Relaxed structures from a DFT study of Ca on Hf's site next to Ti on Hf's site in HfO2 (P21/c)

They can include metastable forms, forms that only their symmetry keeps from distorting, and reference structures, such as a clean host or a free molecule. Many lattices were held, and may come from another functional. Learned potentials proposed many of the starting structures, and made any amorphous part.

A supercell with the defect (1 Ca, 46 Hf, 96 O and 1 Ti atoms, charge -1, net moment 1 μB), relaxed in HSE06:
144
Lattice="-4.2489 10.3633 -5.2169 4.2489 10.3633 5.2169 11.0918 -5.1816 -5.2374" pbc="T T T"
Ca 7.811 5.297 -8.949
O 6.088 6.562 -7.873
O 6.562 3.745 -7.697
O 6.682 9.041 -7.735
O 8.476 0.884 -7.066
O 3.335 6.031 -7.024
O 8.483 11.249 -7.046
O 8.547 6.057 -6.938
Hf 5.101 4.977 -6.775
Hf 5.091 10.13 -6.769
Hf 7.286 2.368 -6.316
Hf 7.306 7.515 -6.337
Hf 2.19 7.56 -6.303
O 9.001 -1.687 -6.036
O 3.904 3.46 -6.026
O 9.001 3.465 -6.019
O -1.217 8.608 -5.999
O 3.902 8.64 -6.034
O 9.02 8.651 -6.029
O 10.787 -3.869 -5.431
O 10.843 1.256 -5.369
O 0.596 6.432 -5.35
O 5.731 1.254 -5.344
O 5.735 6.428 -5.311
O 10.882 6.45 -5.31
O 0.633 11.602 -5.347
O 5.729 11.616 -5.349
O 10.879 11.579 -5.344
O 6.217 3.926 -5.104
O 1.074 9.049 -5.087
O 6.209 9.105 -5.125
O -2.134 12.177 -4.472
O 8.041 1.707 -4.421
O 2.93 6.902 -4.43
O 8.034 6.915 -4.404
O 2.925 12.086 -4.436
O 8.042 12.07 -4.437
Ti -0.526 7.808 -4.339
Hf 4.65 7.992 -4.152
Hf -0.48 13.178 -4.154
Hf 4.645 13.163 -4.153
Hf 9.755 13.177 -4.152
Hf 9.804 -2.426 -4.141
Hf 4.645 2.819 -4.148
Hf 9.744 2.807 -4.137
Hf 9.75 7.989 -4.145
Hf 6.881 0.203 -3.696
Hf 11.981 0.208 -3.711
Hf 1.746 5.418 -3.698
Hf 6.862 5.403 -3.702
Hf 11.994 5.408 -3.685
Hf 1.731 10.587 -3.726
Hf 6.866 10.575 -3.714
Hf 11.966 10.554 -3.707
Hf 6.87 15.764 -3.699
O 8.597 -0.89 -3.421
O 3.475 4.334 -3.432
O 8.583 4.318 -3.421
O 3.467 9.501 -3.434
O 8.581 9.488 -3.416
O 3.469 14.675 -3.432
O 8.569 14.676 -3.432
O -1.101 9.259 -3.315
O 0.204 6.642 -2.791
O 10.405 11.647 -2.756
O 5.303 1.328 -2.73
O 10.417 1.332 -2.746
O 5.299 6.528 -2.723
O 10.407 6.521 -2.724
O 0.197 11.732 -2.715
O 5.307 11.695 -2.745
O 5.29 16.884 -2.73
O 5.781 -1.336 -2.496
O 5.779 3.849 -2.51
O 10.879 3.849 -2.497
O 0.657 3.882 -2.502
O 5.776 9.031 -2.514
O 10.903 9.029 -2.514
O 0.679 14.239 -2.484
O 5.771 14.203 -2.511
O 0.819 9.193 -2.333
O 2.499 0.841 -1.804
O 7.616 0.861 -1.818
O 7.599 6.047 -1.804
O 2.482 6.054 -1.813
O 12.72 6.062 -1.824
O 7.607 11.231 -1.82
O 2.516 11.263 -1.837
O 2.492 16.41 -1.815
Hf 4.21 10.16 -1.552
Hf 4.207 15.32 -1.554
Hf 4.218 -0.23 -1.517
Hf -0.915 4.961 -1.526
Hf 4.222 4.972 -1.541
Hf 9.326 4.97 -1.532
Hf 9.326 10.152 -1.54
Hf -0.905 15.318 -1.523
Hf -0.899 10.179 -1.418
Hf 1.336 2.368 -1.06
Hf 6.438 2.374 -1.102
Hf 11.545 2.377 -1.098
Hf 1.32 7.532 -1.072
Hf 6.431 7.561 -1.092
Hf 11.556 7.561 -1.085
Hf 1.331 12.747 -1.092
Hf 6.447 12.746 -1.095
Hf 1.272 17.927 -1.121
O 3.064 3.485 -0.85
O 8.157 3.452 -0.826
O 13.208 3.497 -0.81
O 8.147 8.644 -0.811
O 3.023 8.66 -0.809
O 3.047 13.825 -0.812
O 4.86 6.447 -0.118
O 9.977 6.441 -0.121
O 4.878 11.628 -0.137
O 0.177 19.353 0.006
O 0.237 3.939 0.11
O 5.367 3.933 0.094
O 10.446 3.928 0.107
O 5.343 9.115 0.09
O 10.454 9.107 0.103
O 0.241 14.269 0.124
O 5.354 14.301 0.101
O 0.217 9.104 0.164
O 2.063 6.904 0.791
O 7.169 6.907 0.795
O 12.286 6.907 0.789
O 2.091 12.077 0.797
O 7.181 12.086 0.796
O 2.117 17.274 0.785
Hf 3.779 8.003 1.069
Hf 8.891 7.984 1.073
Hf 3.799 13.172 1.077
Hf 5.995 5.396 1.519
Hf 6.009 10.582 1.514
O 2.629 4.347 1.798
O 2.606 9.49 1.817
O 7.72 9.477 1.816
O 2.613 14.686 1.791
O 4.428 6.536 2.489
O 4.462 11.702 2.464
O 4.93 9.036 2.683
Hf 3.36 10.153 3.71
